Computed values

compound; space group; measured; theory; remark; result
MnCoP; Pnma; -; DFT-r2SCAN; -; "stiffness coefficient c11 286 GPa; stiffness coefficient c12 101 GPa; stiffness coefficient c13 100 GPa; stiffness coefficient c22 282 GPa; stiffness coefficient c23 111 GPa; stiffness coefficient c33 368 GPa"
Co2ZnSn; Fm-3m; -; DFT-r2SCAN; -; "nearest-neighbour Co–Sn distance 2.58 angstrom; nearest-neighbour Co–Zn distance 2.58 angstrom"
Mg₂AuZn₃; Fmmm; -; DFT-r2SCAN; -; "interband imaginary permittivity ε″ at 0.5 eV 100; interband imaginary permittivity ε″ at 0.75 eV 69; interband imaginary permittivity ε″ at 1 eV 39; interband imaginary permittivity ε″ at 1.25 eV 21; interband imaginary permittivity ε″ at 1.5 eV 16; interband imaginary permittivity ε″ at 2 eV 18"
LaYPdPt; Amm2; -; DFT-r2SCAN; -; "real part ε1 of the complex permittivity for 633 nm light 4.2; imaginary relative permittivity (2nk) at 633 nm 15"
K₃Er₃ZrSe₈; R-3m; -; r²SCAN+rVV10; 4f levels left out; "E_hull 6 meV/atom; ρ 5.12 g/cm^3"
Cs4Au3As; Pmm2; -; DFT-r2SCAN; -; "real part ε1 of the complex permittivity for 633 nm light 6.6; imaginary relative permittivity (2nk) at 633 nm 8.2"
Ca₃Cu₂Zn₂Sb₄; P-3m1; -; DFT-r2SCAN; -; density of states at the Fermi level with spin-orbit coupling 0.012 per eV per atom
Y₂AuGe; P2₁/m; -; DFT-r2SCAN; -; "bare plasma frequency ωpl 3.15 eV; root-mean-square Fermi velocity 3.62 ×10⁵ m/s; product of electrical resistivity ρ and carrier mean free path λ 19.5 ×10⁻¹⁶ Ω m²; min. plasma freq. 1.98 eV; ωp,max 4.43 eV; resistivity × MFP along the best axis 10.8 ×10⁻¹⁶ Ω m²"
Zr6NbPd5; Immm; -; DFT-r2SCAN; -; "volume-normalized absorption cross section of a small nanosphere in water (400–700 nm) 20 μm²/μm³; volume-normalized absorption cross section of a small nanosphere in water (700–1350 nm) 4.0 μm²/μm³"
Ba2Mg3In5; P-4m2; -; DFT-r2SCAN; -; "electric field gradient Vzz at Ba 2.50 ×10²¹ V/m²; EFG asymmetry parameter η at the Ba site 0.99; magnitude of the Ba quadrupole coupling constant 14.3 MHz; position of the highest-frequency peak in the barium NQR spectrum 8.23 MHz"
BaAl₂P₂; P2₁/c; -; DFT-r2SCAN; -; "⟨q_Bader⟩(Ba) 1.40 e; ⟨q_Bader⟩(Al) 1.46 e; ⟨q_Bader⟩(P) -2.16 e"
Na₃Li(CO₃)₂; C2/m; -; DFT-r2SCAN; -; computed energy band gap 5.1 eV
Ba₆Sr₃Pt; Cmcm; -; DFT-r2SCAN; -; "nearest-neighbour Sr–Pt distance 3.03 angstrom; nearest-neighbour Ba–Pt distance 3.09 angstrom; nearest-neighbour Ba–Sr distance 4.31 angstrom"
LaRu2In2B; P4/mmm; -; DFT-r2SCAN; -; "interband imaginary permittivity ε″ at 3 eV 13; interband imaginary permittivity ε″ at 5 eV 7.6"
ScMnGa₂; Cmcm; -; DFT-r2SCAN; -; density of states at the Fermi energy 0.50 per eV per atom
BiO₂; C2/c; -; DFT-r2SCAN; -; electron effective mass m* 0.80 m₀
FeIr₂Pt; I-4m2; -; r²SCAN+SOC; -; "magnetocrystalline anisotropy constant -20.0 MJ/m³; MAE -7.0 meV per magnetic atom; spin-only magnetisation 0.77 T"
ordered Pd₃Ga₀.₅Al₀.₅; P4/mmm; -; DFT-r2SCAN; -; "unscreened free-electron (Drude) plasma energy 4.91 eV; lowest principal unscreened plasma frequency 4.73 eV; plasmonic quality factor −ε1/ε2 at 633 nm 0.04; opaque-surface solar absorptance α_sol 38 %; visible transmittance T_vis at a film thickness of 10 nm 14 %; energy width ΔE of the hyperbolic window 0.00 eV"
CoIr₆B₃; P2₁/m; -; DFT-r2SCAN; -; magnetization M 0.2 μB per atom
CuGaHfSe₃; Cmcm; -; DFT-HSE06; -; computed energy band gap 1.2 eV
Y₂CuSb₄; P-4m2; -; r²SCAN+rVV10; -; density of states at the Fermi energy 0.31 per eV per atom
C₂H₇BaO₈P; P2₁/c; -; r²SCAN+rVV10; -; electron effective mass m* 12.00 m₀
GaAs; P4₂/mnm; GaAs (F-43m): refractive index 3.5, electronic permittivity 11 (from oscillator fit to reflectivity, infrared reststrahlen reflectivity); r²SCAN+rVV10 shifted to the HSE06 gap; -; "refractive index in the long-wavelength limit 3.16; high-frequency relative permittivity 9.98; refractive index at 589 nm 3.56; optical anisotropy Δn in the long-wavelength limit 0.090; birefringence at a wavelength of 589 nm 0.118; absorption threshold for vertical transitions at α = 1 μm⁻¹ 1.57 eV"
BaNbF6; C2/m; -; DFT-r2SCAN; -; electron effective mass m* 8.50 m₀
Tl₅FeCl₈; F-43m; -; r²SCAN+U+rVV10; -; mean energy of the filled chlorine 3p states measured from the valence band edge -2.14 eV
Ba₃MnMo₂O₉; C2; -; r²SCAN+U; -; stiffness coefficient c46 -4.9 GPa
Sr₃CaLa₂Te₆; C2/m; -; DFT-HSE06; -; computed energy band gap 0.0 eV
Tl3TmSc2Se6; C2/m; -; r²SCAN+rVV10; -; E(VB) − E(VB−1) 0.96 eV
NaZnPO4; P21/c; -; DFT-r2SCAN; -; electron effective mass m* 0.50 m₀
Mg₃Ag₇Ga₂; I4/mmm; -; DFT-r2SCAN; -; "⟨q_Bader⟩(Mg) 1.59 e; ⟨q_Bader⟩(Ag) -0.64 e; ⟨q_Bader⟩(Ga) -0.14 e"
Mg6Ag10In; P-31m; -; DFT-r2SCAN; -; atomic volume 18 Å^3/atom
Ag₃Au₂Zn₈; R-3m; -; DFT-r2SCAN; -; formation enthalpy 0.0 eV atom⁻¹